DFT results

| crystal | space group | case | measured | method | remark | calculated band-gap energy [eV] |
|---|---|---|---|---|---|---|
| Sc2HfGa | - | slab model of the (110) surface, ~9 Å thick, indexed on the ordered crystal's axes, outermost Ga replaced by In | - | DFT-HSE06 | - | 0.00 |
| HfTiPd4Al2 | P-6m2 | (11-20) surface, 4.2 Å film | - | HISS | - | 0.00 |
| Cu2Sn3 | - | slab model of the (0001) surface, approximately 13 Å thick, with Al on the outermost Sn sites | - | DFT-HSE06 | - | 0.00 |
| ordered In0.8Ga0.2Te0.8Se0.2 (1 0 0) surface | Imm2 | 4.3 Å thick layer | - | DFT-PBEsol | - | 0.00 |
| Cs3H2F (1 0 0) surface | I4/mmm | 4.3 Å thick layer | - | DFT-r2SCAN | - | 2.86 |
| AuCuGa2O4 | P-6m2 | (11-20) surface, 4.5 Å film | - | HISS+SOC | - | 1.94 |
| SrZnAsF | - | (100) film, about 8 Å thick, with Bi for the outermost As | - | DFT-HSE06 | - | 0.71 |
| Na2CdGeO4 | I-4 | - | - | mBEEF | - | 2.83 |
| TiV2Mn (1 0 0) surface | Immm | 8.8 Å thick layer | - | BEEF-vdW | - | 0.00 |
| CaRuSn | P4/nmm | - | - | DFT-HSE06 | - | 0.00 |
| tetragonal BaTiO3 | P4mm | - | band gap 3.26 eV (tetragonal, 298 K) | DFT-PBEsol | - | 1.85 |
| Ca2ZnNAs (1 0 0) surface | P2_1/m | 19.0 Å thick layer | - | SOGGA | - | 0.49 |
| FeCo6Ga5 | Cmmm | - | - | DFT-r2SCAN | - | 0.00 |
| BaCoTe2O8 | C2/m | (100) surface, 8.5 Å film | - | DFT-HSE06 | - | 2.47 |
| Na2Be5Zn3P6 | Cm | - | - | DFT-HSE06 | - | 0.74 |
| PrPdGa | Pnma | - | - | DFT-HSE06 | - | 0.00 |
| YRh2Zn4 | P42/mnm | (100) surface, 7.4 Å film | - | DFT-HSE06 | - | 0.00 |
| Y5PdIn4 (1 0 1) surface | P4/mmm | 6.9 Å thick layer | - | HSEsol | - | 0.00 |
| Sr6Pt2Au | P-31m | - | - | HISS | - | 0.00 |
| RaCrS2 (1 0 0) surface | P4/nmm | 9.2 Å thick layer | - | DFT-HSE06 | doubtful | 0.97 |
| Hf2CuGa (1 1 0) surface | Fm-3m | 4.6 Å thick layer | - | DFT-r2SCAN | - | 0.00 |
| La3AgAl3Ge2 (10-10) surface | P-62m | 6.3 Å thick layer | - | DFT (LDA) | - | 0.00 |
| LaGe | Cmcm | (100) surface, 6.8 Å film | bulk LaGe (Pnma): band gap 0 eV (metallic, no gap) | DFT-HSE06 | - | 0.00 |
| Pd5AuIn6 (0 0 1) surface | P2/m | 20.9 Å thick layer | - | HSEsol | - | 0.00 |